Cd6S4SeTe in P3m1 by PET-OMat-S (machine-learned potential) -> G_VRH 15.99 GPa, VRH-averaged elastic modulus E 43.13 GPa, elastic stiffness coefficient c11 69.66 GPa, elastic stiffness coefficient c12 38.81 GPa, elastic stiffness coefficient c13 32.53 GPa, elastic stiffness coefficient c33 80.69 GPa
Ta3NbP4 in Pmmm by PET-OMat-S (machine-learned potential) -> frequency of the lowest Γ-point optical mode (negative values denote imaginary frequencies) -147.8 cm-1
AuTeI in P21/c by PBE+D3(BJ) -> calculated direct band gap 0.873 eV [measured: optical gap 0.9 eV (approximate value, spectral reflectance)]
rhombohedral BaTiO3 in R3m, uniaxial [1-100] strain of -3.6%, laterally clamped by GLLB-SC -> calculated direct band gap 4.598 eV [measured: unstrained BaTiO3 (tetragonal, P4mm): smallest direct gap 3.05 eV (single crystal, 298 K, from k^2 extrapolation, optical absorption edge)]
Sr2ZrHfO6 in Amm2, relaxed from the Cm phase by MACE-MPA-0 (machine-learned potential) -> formation energy from the elements -3.44 eV/atom
PbSnS2 in R-3m by HSE06 -> calculated energy band gap 0.38 eV [measured: PbSnS2 (Pnma): optical gap 1.05 eV]
pyrite-type PdSe2, -1.5% biaxial strain in (111), no Poisson relaxation by PBEsol -> DOS within ~0.4 eV of EF 0.555 states/eV per atom
ZrSnS4, nanosheet, in-plane uniaxial ε = +0.75%, ⊥ shortest lattice translation by HSE06@PBE -> IP 7.11 eV
WVS4, nanosheet by LDA -> DOS within ~0.2 eV of EF 0.498 states/eV per atom
Be2RuPt in P4/mmm, pressure: 8 GPa by PW91 (remark: without LO-TO splitting) -> highest Γ-point phonon frequency 501 cm-1
Rb4CuPBr3 in P-6m2, pressure: 0.5 GPa by RPBE -> magnetic moment per atom 0.00 μB/atom
TiSiO4 in F-43m by MACE-MPA-0 (machine-learned potential) -> G_VRH 26.73 GPa, VRH-averaged elastic modulus E 73.93 GPa, elastic stiffness coefficient c11 127.2 GPa, elastic stiffness coefficient c12 94.16 GPa, elastic stiffness coefficient c44 36.91 GPa, Poisson's ratio (Voigt–Reuss–Hill average) 0.383